At the RPBE//rev-vdW-DF2 level, the SiH3 adlayer on the Si-terminated HfSi(210) surface (b < c < a) (slab cell with a surface area of 1.07 nm²) (remark: not checked against measurements) shows an E_f per adsorbate at 6.5 nm⁻² (average, referenced to SiH4(g) and H2(g)) of -0.06 eV and an E_f per adsorbate at 8.4 nm⁻² (average, referenced to SiH4(g) and H2(g)) of 0.29 eV.
According to r2SCAN+rVV10//rev-vdW-DF2, B adatom layer on the (111) face of copper (slab cell with a surface area of 0.9 nm²) has an E_f per adsorbate at 1.1 nm⁻² (average, referenced to BH3(g) and H2(g)) of 0.76 eV and an E_f per adsorbate at 23.3 nm⁻² (average, referenced to BH3(g) and H2(g)) of -0.81 eV.
According to optB88-vdW//rev-vdW-DF2, O-adsorbed RhSi(011) (MnP-type, Si-terminated, axes b < a < c) (slab cell with a surface area of 1.58 nm²) (remark: not checked against measurements; the surface itself rearranges; at best metastable in rev-vdW-DF2; lies above a mixture of thinner and denser layers in rev-vdW-DF2; may be far too high, as forms that rebuild the surface were set aside) has an adlayer formation energy per adsorbate at 12.6/nm², with gas-phase O2 as the reference state of -2.60 eV.
According to RPBE//rev-vdW-DF2, an adlayer of atomic C on Mo/Si-terminated tetragonal MoSi2(110) (1.25 nm² cell) (remark: not checked against measurements; the surface itself rearranges; lies above a mixture of thinner and denser layers in rev-vdW-DF2; may be far too high, as forms that rebuild the surface were set aside) has an E_f per adsorbate at 8.0 nm⁻² (average, referenced to CH4(g) and H2(g)) of 2.86 eV.
According to rev-vdW-DF2, N(CH3)2 on Mo(321) (slab cell with a surface area of 1.11 nm²) has an adlayer energy of formation normalized per adsorbate, 0.9 adsorbates per nm², reference gases CH4, NH3 and H2 of 0.02 eV, an adlayer energy of formation normalized per adsorbate, 1.8 adsorbates per nm², reference gases CH4, NH3 and H2 of 0.00 eV, an adlayer energy of formation normalized per adsorbate, 2.7 adsorbates per nm², reference gases CH4, NH3 and H2 of -0.01 eV, an adlayer energy of formation normalized per adsorbate, 3.6 adsorbates per nm², reference gases CH4, NH3 and H2 of 0.08 eV, an adlayer energy of formation normalized per adsorbate, 4.5 adsorbates per nm², reference gases CH4, NH3 and H2 of 0.33 eV and an adlayer energy of formation normalized per adsorbate, 5.4 adsorbates per nm², reference gases CH4, NH3 and H2 of 0.64 eV.
According to r2SCAN+rVV10//rev-vdW-DF2, atomic Br adlayer on Al-terminated Al3Ta(110) (slab cell with a surface area of 1.4 nm²) (remark: not checked against measurements; lies above a mixture of thinner and denser layers in rev-vdW-DF2) has an adlayer formation energy per adsorbate at 5.7/nm², with gas-phase Br2 as the reference state of -2.02 eV.
At the RPBE//rev-vdW-DF2 level, an adlayer of atomic Br on Mo/N-terminated β-Mo2N(001) (1.08 nm² cell) (remark: not checked against measurements) shows an adlayer formation energy per adsorbate at 8.3/nm², with gas-phase Br2 as the reference state of -1.50 eV, an adlayer formation energy per adsorbate at 9.3/nm², with gas-phase Br2 as the reference state of -1.36 eV and an adlayer formation energy per adsorbate at 11.1/nm², with gas-phase Br2 as the reference state of -0.89 eV.
According to RPBE//rev-vdW-DF2, a layer of adsorbed methylcyclopentadienyl on Ir(111) (slab cell with a surface area of 1.61 nm²) (remark: not checked against measurements) has an E_f per adsorbate at 0.6 nm⁻² (average, referenced to CH4(g) and H2(g)) of 6.37 eV, an E_f per adsorbate at 1.2 nm⁻² (average, referenced to CH4(g) and H2(g)) of 6.49 eV, an E_f per adsorbate at 1.9 nm⁻² (average, referenced to CH4(g) and H2(g)) of 6.60 eV, an E_f per adsorbate at 2.5 nm⁻² (average, referenced to CH4(g) and H2(g)) of 6.76 eV and an E_f per adsorbate at 3.1 nm⁻² (average, referenced to CH4(g) and H2(g)) of 7.35 eV.
At the rev-vdW-DF2 level, Co/Si-terminated CoSi2(110) with an adlayer of F atoms (slab cell with a surface area of 1.21 nm²) (remark: not checked against measurements; lies above a mixture of thinner and denser layers in rev-vdW-DF2) shows an adlayer formation energy per adsorbate at 4.9/nm², with gas-phase F2 as the reference state of -3.78 eV.
At the rev-vdW-DF2 level, CH3O* on Al/Co-terminated CoAl(110) (slab cell with a surface area of 0.91 nm²) (remark: not checked against measurements; the surface itself rearranges) shows an adlayer energy of formation normalized per adsorbate, 9.9 adsorbates per nm², reference gases CH4, H2O and H2 of 0.39 eV and an adlayer energy of formation normalized per adsorbate, 11.0 adsorbates per nm², reference gases CH4, H2O and H2 of 0.54 eV.
According to rev-vdW-DF2, CH3CH(CH2)CH3* on Al/Rh-terminated RhAl(110) (slab cell with a surface area of 1.01 nm²) (remark: not checked against measurements; a forced packing, past saturation) has an E_f per adsorbate at 6.9 nm⁻² (average, referenced to CH4(g) and H2(g)) of 3.77 eV.
At the RPBE//rev-vdW-DF2 level, an adlayer of CH on Pt(111) (1.29 nm² cell) shows an E_f per adsorbate at 0.8 nm⁻² (average, referenced to CH4(g) and H2(g)) of 0.98 eV, an E_f per adsorbate at 2.3 nm⁻² (average, referenced to CH4(g) and H2(g)) of 1.04 eV, an E_f per adsorbate at 4.7 nm⁻² (average, referenced to CH4(g) and H2(g)) of 1.22 eV, an E_f per adsorbate at 7.0 nm⁻² (average, referenced to CH4(g) and H2(g)) of 1.47 eV and an E_f per adsorbate at 14.8 nm⁻² (average, referenced to CH4(g) and H2(g)) of 2.16 eV.
At the optB88-vdW//rev-vdW-DF2 level, an adlayer of dmap on Al-terminated θ-CuAl2(001) (1.83 nm² cell, dmap: 1-dimethylamino-2-propoxide) (remark: not checked against measurements) shows an adsorbate formation energy, averaged over the adlayer at 0.5/nm², with respect to CH4(g), H2O(g), NH3(g) and H2(g) of 1.88 eV, an adsorbate formation energy, averaged over the adlayer at 1.1/nm², with respect to CH4(g), H2O(g), NH3(g) and H2(g) of 1.95 eV, an adsorbate formation energy, averaged over the adlayer at 1.6/nm², with respect to CH4(g), H2O(g), NH3(g) and H2(g) of 2.08 eV, an adsorbate formation energy, averaged over the adlayer at 2.2/nm², with respect to CH4(g), H2O(g), NH3(g) and H2(g) of 2.19 eV, an adsorbate formation energy, averaged over the adlayer at 2.7/nm², with respect to CH4(g), H2O(g), NH3(g) and H2(g) of 2.32 eV and an adsorbate formation energy, averaged over the adlayer at 3.8/nm², with respect to CH4(g), H2O(g), NH3(g) and H2(g) of 2.68 eV.
At the rev-vdW-DF2 level, Cp-covered Al-terminated Al3Ti(110) (slab cell with a surface area of 1.87 nm²) (remark: not checked against measurements) shows an E_f per adsorbate at 3.7 nm⁻² (average, referenced to CH4(g) and H2(g)) of 5.42 eV, an E_f per adsorbate at 4.3 nm⁻² (average, referenced to CH4(g) and H2(g)) of 5.46 eV and an E_f per adsorbate at 5.4 nm⁻² (average, referenced to CH4(g) and H2(g)) of 5.99 eV.
At the RPBE//rev-vdW-DF2 level, Pt adatoms on the Si-terminated (011) surface of PtSi (axes b < a < c) (slab cell with a surface area of 1.58 nm²) (remark: not checked against measurements; lies above a mixture of thinner and denser layers in rev-vdW-DF2) shows a mean energy of formation per adsorbate from Pt(s) at 2.5 per nm² of 0.07 eV.
At the rev-vdW-DF2 level, an adlayer of ScCp on Sc/Si-terminated ScSi(010) (axes c < a < b) (1.6 nm² cell) (remark: not checked against measurements; lies above a mixture of thinner and denser layers in rev-vdW-DF2) shows an average formation energy per adsorbate at a coverage of 1.3 nm⁻², relative to bulk Sc and gas-phase CH4 and H2 of 4.05 eV and an average formation energy per adsorbate at a coverage of 1.9 nm⁻², relative to bulk Sc and gas-phase CH4 and H2 of 3.94 eV.